HfCrSi (Pnma, no. 62)
functional: r²SCAN
mean Bader charge (Hf): 1.41 e
mean Bader charge (Cr): 0.28 e
mean Bader charge (Si): -1.68 e